Computed values

We ran transition-state theory on rev-vdW-DF2//r2SCAN+rVV10 on the etch step (*N)2(*NH)Si(OH) + HF(g) + NH3(g) → (*N)(*NH)SiF(OH) + *NH + NH3(g) (HF breaking the Si-N back bond (to *N), with NH3 as the proton's relay) on (0001)-oriented β-Si3N4 covered by OH and NH species at respective areal densities of 6.0 and 6.0 per nm² (lateral cell size: 1.50 nm²) (remark: r2SCAN+rVV10 missed its lab check on barriers; a higher saddle may lie on the way; a proton is already shared or passed in the adsorbed state; the saddle covers only a later part of the step; the surface is metastable, as it has a lower form) and found that its log₁₀ of the surface reaction rate constant k (s⁻¹) from the adsorbed state at 25 °C is -10.1, its log₁₀ of the surface reaction rate constant k (s⁻¹) from the adsorbed state at 250 °C is 0.2 and its log₁₀ of the surface reaction rate constant k (s⁻¹) from the adsorbed state at 600 °C is 5.7. When the reaction CH3* + H* → CH4(g) (recombinative desorption) at two bonded surface atoms (Ga-CH3 and N-H) on otherwise adsorbate-free GaN(10-10) slab with an applied in-plane strain of −1.5% (1.28 nm² simulation cell) is calculated with transition-state theory on HSE06-D3(BJ)//r2SCAN+rVV10 (remark: r2SCAN+rVV10 missed its lab check on barriers), the log10 of the rate coefficient for crossing the barrier, in s⁻¹, at 700 °C is 1.0, the log10 of the rate coefficient for crossing the barrier, in s⁻¹, at 900 °C is 3.1 and the log10 of the rate coefficient for crossing the barrier, in s⁻¹, at 1100 °C is 4.6. We ran transition-state theory on r2SCAN+rVV10 on the reaction CH3* + H* → CH4(g) (recombinative desorption) at the two atoms of one dimer (Si-CH3 and Si-H) on 3C-SiC(001)-2×1 with the rest of the surface covered by H (1.52 nm² simulation cell) (remark: this method missed its lab check on barriers; a higher saddle may lie on the way; other bonds change too) and found that its log10 of the rate coefficient for crossing the barrier, in s⁻¹, at 1100 °C is 1.2, its log10 of the rate coefficient for crossing the barrier, in s⁻¹, at 1350 °C is 3.2 and its log10 of the rate coefficient for crossing the barrier, in s⁻¹, at 1600 °C is 4.7. We ran transition-state theory on r2SCAN+rVV10 on the etch step (*Ge)2GeF2 + HF(g) + H2O(g) → (*Ge)GeF3 + *GeH + H2O(g) (HF breaking the Ge-Ge back bond, with H2O as the proton's relay; once the site has reacted with 1 HF) on Ge(111) with a monolayer of H (one on each outermost Ge atom) (lateral cell size: 1.25 nm²) (remark: this method missed its lab check on barriers; a lower path may exist) and found that its log₁₀ of the surface reaction rate constant k (s⁻¹) from the adsorbed state at 25 °C is -17.7, its log₁₀ of the surface reaction rate constant k (s⁻¹) from the adsorbed state at 250 °C is -5.3 and its log₁₀ of the surface reaction rate constant k (s⁻¹) from the adsorbed state at 600 °C is 1.4. When the reaction O-BMe2* + NH3 → O-BMe(NH2)* + CH4 (co-reactant's ligand exchange; following O-H* + BMe3 → O-BMe2* + CH4; the grafted B is bonded to one O of the surface) on α-cristobalite SiO2(101) surface with 4.9 single silanol groups/nm² (computational cell spanning 1.63 nm^2) is calculated with transition-state theory on r2SCAN+rVV10 (remark: this method missed its lab check on barriers), the log10 k for the surface reaction of the adsorbed reactant (k in s⁻¹, 300 °C) is -1.2 and the log10 k for the surface reaction of the adsorbed reactant (k in s⁻¹, 400 °C) is 0.7. We ran transition-state theory on ωB97M-V//r2SCAN+rVV10 on the reaction O-Zr(C5H5)(NMe2)2* → O-ZrH(C5H5)(NMe2)* + MeN=CH2 (β-hydride elimination; following O-H* + ZrCp(NMe2)3 → O-Zr(C5H5)(NMe2)2* + HNMe2; the grafted Zr is bonded to two O of the surface) on hydroxylated monoclinic ZrO2(-111), with 4.5 bridging OH per nm² (1.33 nm² cell) (remark: not checked against measurements; a lower path may exist; the saddle may be that of another motion) and found that its log10 of the rate coefficient for crossing the barrier, in s⁻¹, at 100 °C is -15.6, its log10 of the rate coefficient for crossing the barrier, in s⁻¹, at 200 °C is -9.4, its log10 of the rate coefficient for crossing the barrier, in s⁻¹, at 300 °C is -5.4 and its log10 of the rate coefficient for crossing the barrier, in s⁻¹, at 400 °C is -2.5. When the reaction O-H* + Si2Cl6 → O-Si(SiCl3)Cl2* + HCl (first ligand exchange; SiCl3 = trichlorosilyl) on chlorinated α-Al2O3(0001) (terminal Cl density 5.1 nm⁻², bridging OH density 5.1 nm⁻²) (computational cell spanning 1.37 nm^2) is calculated with transition-state theory on rev-vdW-DF2//r2SCAN+rVV10 (remark: r2SCAN+rVV10 missed its lab check on barriers), the log10 k for the surface reaction of the adsorbed reactant (k in s⁻¹, 300 °C) is -12.4 and the log10 k for the surface reaction of the adsorbed reactant (k in s⁻¹, 400 °C) is -8.8. We ran transition-state theory on HSE06-D3(BJ)//r2SCAN+rVV10 on the reaction Si2Cl6 → SiCl3* + SiCl3* (dissociative adsorption; SiCl3 = trichlorosilyl) on bare (10-10) surface of wurtzite ZnO (1.34 nm² simulation cell) (remark: r2SCAN+rVV10 missed its lab check on barriers) and found that its log10 k (s⁻¹) for barrier crossing from the adsorbed state, 100 °C is 8.5, its log10 k (s⁻¹) for barrier crossing from the adsorbed state, 200 °C is 9.3, its log10 k (s⁻¹) for barrier crossing from the adsorbed state, 300 °C is 9.9 and its log10 k (s⁻¹) for barrier crossing from the adsorbed state, 400 °C is 10.3. We ran transition-state theory on rev-vdW-DF2//r2SCAN+rVV10 on the reaction AlCl3(g) + H* → AlCl2* + HCl(g) (exchange with a surface group; the molecule's Cl atom bonds to the surface group's H atom, and the rest of the molecule stays on the surface) at a surface N adatom on H-covered InN(0001)-2×2 with N adatoms (1.30 nm² cell) (remark: not checked against measurements; a lower path may exist; the products lie above the transition state; the saddle may be that of another motion) and found that its log10 k (s⁻¹) for barrier crossing from the adsorbed state, 400 °C is -7.1, its log10 k (s⁻¹) for barrier crossing from the adsorbed state, 550 °C is -3.2 and its log10 k (s⁻¹) for barrier crossing from the adsorbed state, 700 °C is -0.6. We ran transition-state theory on r2SCAN+rVV10 on the reaction Si-H* + Mg(EtCp)2 → Si-Mg(EtCp)* + EtCpH (ligand exchange on a hydrogen-ended surface) on Si(100)-2×1 fully terminated by H–Si–Si–H dimers (computational cell spanning 1.18 nm^2) (remark: not checked against measurements) and found that its log10 k for the surface reaction of the adsorbed reactant (k in s⁻¹, 100 °C) is -4.2, its log10 k for the surface reaction of the adsorbed reactant (k in s⁻¹, 200 °C) is -0.6, its log10 k for the surface reaction of the adsorbed reactant (k in s⁻¹, 300 °C) is 1.8 and its log10 k for the surface reaction of the adsorbed reactant (k in s⁻¹, 400 °C) is 3.4. We ran transition-state theory on ωB97M-V//r2SCAN+rVV10 on the reaction O-H* + Ta(NMe2)5 → O-Ta(NMe2)4* + HNMe2 (first ligand exchange) on hydroxylated monoclinic HfO2(001), with 7.6 bridging OH per nm² (1.06 nm² cell) (remark: r2SCAN+rVV10 missed its lab check on barriers; crowded by its periodic images) and found that its log10 k (s⁻¹) for barrier crossing from the adsorbed state, 100 °C is 11.1, its log10 k (s⁻¹) for barrier crossing from the adsorbed state, 200 °C is 11.3, its log10 k (s⁻¹) for barrier crossing from the adsorbed state, 300 °C is 11.4 and its log10 k (s⁻¹) for barrier crossing from the adsorbed state, 400 °C is 11.5. When the etch step *OH + *OH → *O + H2O(g) (H2O forming from OH and a neighbouring OH; once the site has reacted with 2 HBr) on uncovered monoclinic WO3 (001) (in-plane supercell area: 1.08 nm2) is calculated with transition-state theory on r2SCAN+rVV10 (remark: not checked against measurements; the initial surface may have a lower form), the log10 of the rate coefficient for barrier crossing in s⁻¹ at 25 °C is -1.0, the log10 of the rate coefficient for barrier crossing in s⁻¹ at 250 °C is 5.1 and the log10 of the rate coefficient for barrier crossing in s⁻¹ at 600 °C is 8.4. When the ligand transfer F* + Zn(C2H5)2 → C2H5* + ZnF(C2H5), which hands C2H5 to a top Hf atom (originally bonded to 6 F) on HfF4(100) (1.52 nm² cell) is calculated with transition-state theory on rev-vdW-DF2//r2SCAN+rVV10 (remark: r2SCAN+rVV10 missed its lab check on barriers; a higher saddle may lie on the way; the barrier may be largely the molecule's release from another site; the products lie above the transition state), the log10 k (k in s⁻¹) at 150 °C, starting from the adsorbed state is 8.3, the log10 k (k in s⁻¹) at 250 °C, starting from the adsorbed state is 9.0 and the log10 k (k in s⁻¹) at 350 °C, starting from the adsorbed state is 9.4. We ran transition-state theory on rev-vdW-DF2//r2SCAN+rVV10 on the reaction O-Ti(OiPr)3* → O-TiH(OiPr)2* + Me2C=O (β-hydride elimination; following O-H* + Ti(OiPr)4 → O-Ti(OiPr)3* + iPrOH; the grafted Ti is bonded to one O and one OH of the surface) on anatase TiO2(001) with a terminal hydroxyl coverage of 4.7 OH/nm² (1.28 nm² simulation cell) (remark: not checked against measurements; the products lie above the transition state; the saddle may be that of another motion) and found that its log10 of the rate coefficient for crossing the barrier, in s⁻¹, at 100 °C is -14.6, its log10 of the rate coefficient for crossing the barrier, in s⁻¹, at 200 °C is -8.7, its log10 of the rate coefficient for crossing the barrier, in s⁻¹, at 300 °C is -4.9 and its log10 of the rate coefficient for crossing the barrier, in s⁻¹, at 400 °C is -2.2. When the reaction NH2* → NH* + H* (ligand's decomposition on a metal; following NH3 → NH2* + H) on clean Rh(111) (0.99 nm² simulation cell) is calculated with transition-state theory on RPBE//r2SCAN+rVV10 (remark: not checked against measurements; its electronic state is in doubt; r2SCAN+rVV10's magnetism here may be an artefact), the log10 of the rate coefficient for crossing the barrier, in s⁻¹, at 100 °C is 1.0, the log10 of the rate coefficient for crossing the barrier, in s⁻¹, at 200 °C is 3.6, the log10 of the rate coefficient for crossing the barrier, in s⁻¹, at 300 °C is 5.3 and the log10 of the rate coefficient for crossing the barrier, in s⁻¹, at 400 °C is 6.4. We ran transition-state theory on HSE06-D3(BJ)//r2SCAN+rVV10 on the etch step *InBr2 + Br2(g) → *InBr2-Br + Br (on 1 As), where Br is shared with In (Br2 splitting its Br-Br bond; once the site has reacted with 2 Br2) on clean InAs(110) (in-plane supercell area: 1.57 nm2) (remark: not checked against measurements; a higher saddle may lie on the way; a lower path may exist; the saddle covers only a later part of the step; the saddle may be that of another motion) and found that its log10 k_forward (s⁻¹) from the initial state, 25 °C is 4.7, its log10 k_forward (s⁻¹) from the initial state, 250 °C is 8.0 and its log10 k_forward (s⁻¹) from the initial state, 600 °C is 9.7.